First-principles data

| crystal | symmetry | system | theory | remark | ΔE<sub>f</sub> [eV] |
|---|---|---|---|---|---|
| In<sub>4</sub>GaAsSb<sub>4</sub> | #44 | neutral V<sub>Sb</sub> (site 3 of 4), 30-site supercell, all Δμ = 0 relative to the elemental phases | GGA-PBEsol | - | 2.06 |
| Sc<sub>4</sub>AsSb<sub>2</sub>Bi | #10 | neutral As<sub>Bi</sub>, 32-site supercell, all Δμ = 0 relative to the elemental phases | MACE-MPA-0 (machine-learned potential) | - | -1.39 |
| Y<sub>2</sub>Zn<sub>6</sub>Ge<sub>3</sub> | #157 | neutral Ge<sub>i</sub>, 33-site supercell, all Δμ = 0 relative to the elemental phases | MACE-MPA-0 (machine-learned potential) | - | 2.11 |
| MoCr<sub>2</sub> | #227 | neutral V<sub>Mo</sub>, 24-atom supercell, Mo-rich conditions | SCAN | doubtful: it includes the strain energy of another functional's geometry | 3.37 |